Computed values

Sr2CuGaO3S(100) slab [P4/nmm], slab thickness = 3.8 Å
functional: r2SCAN+D4
remark: doubtful: it includes the strain energy of another functional's geometry
surface energy σ: 1.0 J/m2

intermetallic Ti3Ga(111) slab [Pm-3m], slab thickness = 11.5 Å
functional: DFT (r2SCAN)
surface energy σ: 2.0 J/m2

SrAuP [Cmc21], (010) surface, 11.5 Å film
functional: MS1
remark: doubtful: it includes the strain energy of another functional's geometry
surface energy σ: 0.7 J/m2

SrIrBN(100) slab [P4/nmm], slab thickness = 16.9 Å
functional: rMS-RPBEl
remark: doubtful: it includes the strain energy of another functional's geometry
surface energy σ: 1.5 J/m2

intermetallic W2RuNi(100) slab [I4/mmm], slab thickness = 5.7 Å
functional: DFT-PBEsol
surface energy σ: 3.5 J/m2

ScPd [Cmcm], (010) surface, 9.8 Å film
functional: MS-PBEl
remark: doubtful: it includes the strain energy of another functional's geometry
surface energy σ: 1.1 J/m2

Zr2Ti2C3 [C2/m], (001) surface, 5.3 Å film
functional: PET-OMat-S (machine-learned potential)
surface energy σ: 1.7 J/m2

intermetallic MgZr5Zn4(101) slab [P4/mmm], slab thickness = 13.0 Å
functional: PET-OMat-S (machine-learned potential)
surface energy σ: 1.4 J/m2

NaPSe3(100) slab [P-1], slab thickness = 11.8 Å
functional: PET-OMat-S+D3(BJ) (machine-learned potential)
surface energy σ: 0.2 J/m2

scandium aluminum germanide (ScAlGe) [Cmcm], (100) face, slab thickness = 5.9 Å
functional: PET-OMat-S (machine-learned potential)
surface energy σ: 1.2 J/m2

copper zirconium sulfide (Cu2ZrS3) [C2/m], (110) face, slab thickness = 10.9 Å
functional: DFT (r2SCAN)
surface energy σ: 0.6 J/m2

yttrium scandium sulfide (YSc2S3) [P-3m1], (11-20) face, slab thickness = 7.4 Å
functional: SOGGA
remark: doubtful: it includes the strain energy of another functional's geometry
surface energy σ: 1.2 J/m2

CuAl2Se3I(010) slab [Cm], slab thickness = 5.8 Å
functional: rev-vdW-DF2
remark: doubtful: it includes the strain energy of another functional's geometry
surface energy σ: 0.6 J/m2

intermetallic Au3GaSn(010) slab [P21/m], slab thickness = 8.4 Å
functional: hybrid DFT (HSE06)
remark: doubtful: it includes the strain energy of another functional's geometry
surface energy σ: 0.7 J/m2

magnesium silver germanide (Mg4Ag3Ge) [R-3m], (11-20) face, slab thickness = 9.3 Å
functional: SevenNet-l3i5 (machine-learned potential)
surface energy σ: 0.6 J/m2

intermetallic BaPtAl2(11-20) slab [R3m], slab thickness = 6.5 Å
functional: optB88-vdW
remark: doubtful: it includes the strain energy of another functional's geometry
surface energy σ: 0.9 J/m2

P4N6O [Pnnm], (010) surface, 3.4 Å film
functional: DFT-PBEsol
surface energy σ: 1.3 J/m2

strontium oxide (Sr5O4) [I4/m], (100) face, slab thickness = 8.2 Å
functional: hybrid DFT (HSE06)
remark: doubtful: it includes the strain energy of another functional's geometry
surface energy σ: 0.6 J/m2

RbKCdO2 [I4mm], (110) surface, 5.6 Å film
functional: WC
remark: doubtful: it includes the strain energy of another functional's geometry
surface energy σ: 0.2 J/m2

VW2Ge3Si3(110) slab [I4mm], slab thickness = 6.8 Å
functional: hybrid DFT (HSE06)
remark: doubtful: it includes the strain energy of another functional's geometry
surface energy σ: 2.3 J/m2

B2 TiRu(110) slab [Pm-3m], slab thickness = 6.5 Å
functional: PET-OMAD-S (machine-learned potential)
surface energy σ: 2.7 J/m2

Fr4TlBr5 [I4], (110) surface, 16.0 Å film
functional: MS0
remark: doubtful: it includes the strain energy of another functional's geometry
surface energy σ: 0.1 J/m2

CsI2Br(001) slab [Pnma], slab thickness = 14.5 Å
functional: HSEsol
remark: doubtful: it includes the strain energy of another functional's geometry
surface energy σ: 0.1 J/m2

intermetallic Mg3La3Au2In(10-10) slab [P-62m], slab thickness = 19.6 Å
functional: HISS
remark: doubtful: it includes the strain energy of another functional's geometry
surface energy σ: 1.1 J/m2

intermetallic MgYHgTl(110) slab [F-43m], slab thickness = 15.3 Å
functional: DFT (r2SCAN)
remark: doubtful: it includes the strain energy of another functional's geometry
surface energy σ: 0.7 J/m2

β-SbO2(001) slab [C2/c], slab thickness = 3.9 Å
functional: PET-OMat-S (machine-learned potential)
surface energy σ: 0.7 J/m2

La6GeTe3S2(010) slab [C2/m], slab thickness = 6.4 Å
functional: DFT-PBEsol
surface energy σ: 0.9 J/m2

Mg3YZn3 [P63/m], (0001) surface, 6.8 Å film
functional: DFT (LDA)
remark: doubtful: it includes the strain energy of another functional's geometry
surface energy σ: 1.1 J/m2

palladium telluride (PdTe) [R3m], (11-20) face, slab thickness = 16.6 Å
functional: SevenNet-l3i5 (machine-learned potential)
surface energy σ: 0.3 J/m2

InAl2AsSb2 [Imm2], (010) surface, 19.4 Å film
functional: PBEsol+SOC
remark: doubtful: it includes the strain energy of another functional's geometry
surface energy σ: 0.6 J/m2

intermetallic TiNb4(001) slab [C2/m], slab thickness = 8.3 Å
functional: PET-OMAD-S (machine-learned potential)
surface energy σ: 2.4 J/m2

hafnium zirconium niobium nitride (Hf2ZrNbN4) [R-3m], (11-20) face, slab thickness = 7.9 Å
functional: DFT (r2SCAN)
surface energy σ: 2.8 J/m2